DFT results

We ran GGA-PBE on trigonal Zr3SSe5 (P3m1, trigonal) (remark: doubtful: it includes the strain energy of another functional's geometry) and found that its ΔEf is -1.39 eV atom⁻¹. We ran SevenNet-l3i5 (machine-learned potential) on orthorhombic HfNb5Ti4Si6 (Amm2, orthorhombic) and found that its ΔEf is -0.76 eV atom⁻¹. We ran r²SCAN on trigonal Ge4SiC3 (P3m1, trigonal) (remark: doubtful: it includes the strain energy of another functional's geometry) and found that its ΔEf is 0.40 eV atom⁻¹. When trigonal Ca3MnNb2O9 (P-3m1, trigonal) is calculated with PBE+U, the ΔEf is -3.02 eV atom⁻¹. We ran rev-vdW-DF2 on trigonal ordered Hf0.5Ti0.5S2 (P3m1, trigonal) and found that its ΔEf is -1.57 eV atom⁻¹. We ran GGA-PBE on TaNbSb2O10 (Pm) and found that its ΔEf is -1.98 eV atom⁻¹. When orthorhombic ordered Zn0.75Cd0.25O (Cmm2, orthorhombic) is calculated with DFT-LDA (remark: doubtful: it includes the strain energy of another functional's geometry), the ΔEf is -1.36 eV atom⁻¹. When monoclinic ordered Ta0.5Nb0.5Al3 (C2/m, monoclinic) is calculated with PET-MAD-S 1.6 (machine-learned potential), the ΔEf is -0.42 eV atom⁻¹. We ran TPSS on tetragonal HfVO4 (P4/mmm, tetragonal) (remark: doubtful: it includes the strain energy of another functional's geometry) and found that its ΔEf is -2.76 eV atom⁻¹. When orthorhombic SrZrSi2 (Amm2, orthorhombic) is calculated with GGA-PBE (remark: doubtful: it includes the strain energy of another functional's geometry), the ΔEf is -0.42 eV atom⁻¹. When trigonal GaB3N2P2 (P3m1, trigonal) is calculated with rev-vdW-DF2, the ΔEf is 0.12 eV atom⁻¹. When orthorhombic Ba2ScTaO6 (Pmm2, orthorhombic) is calculated with GGA-PBE, the ΔEf is -3.11 eV atom⁻¹.